RhAu3Cu4 (C2/m), (100) surface plane, 6.0 Å thick layer by DFT-HSE06 (remark: doubtful: it includes the strain energy of another functional's geometry) → E_surf 1.40 J m-2
Ti2Co2In (P4/mbm), (100) surface plane, 10.5 Å thick layer by DFT-PBEsol → E_surf 2.02 J m-2
LiMgH3 (R-3), (11-20) surface plane, 9.9 Å thick layer by DFT-PBEsol → E_surf 0.66 J m-2
Ta2NbRu2Cu (P4mm), (110) surface plane, 6.4 Å thick layer by DFT-PBEsol → E_surf 2.36 J m-2
SrAg2GaGe (I4mm), (100) surface, 6.7 Å film by MACE-MPA-0 (machine-learned potential) → E_surf 0.72 J m-2
CoCu4Al5 (C2/m), (010) surface plane, 8.0 Å thick layer by MACE-MPA-0 (machine-learned potential) → E_surf 1.42 J m-2
MnFe2PtNi2 (P4mm), (110) surface, 7.4 Å film by HISS (remark: not the ground state; doubtful: it includes the strain energy of another functional's geometry) → E_surf 1.53 J m-2
AlAsO4 (Cmmm), (100) surface, 12.0 Å film by vdW-DF3-opt1 → E_surf 2.28 J m-2
Au2SnBi (Pmmn), (100) surface plane, 4.4 Å thick layer by HISS+SOC (remark: doubtful: it includes the strain energy of another functional's geometry) → E_surf 0.56 J m-2
Sr2AgGa (P4/mmm), (110) surface plane, 5.4 Å thick layer by DFT-HSE06 (remark: doubtful: it includes the strain energy of another functional's geometry) → E_surf 0.43 J m-2
MgAuAg3 (Cmcm), (001) surface plane, 8.1 Å thick layer by MACE-MPA-0 (machine-learned potential) → E_surf 0.86 J m-2
Ca3Zn4 (Immm), (010) surface plane, 6.6 Å thick layer by MACE-MPA-0 (machine-learned potential) → E_surf 0.72 J m-2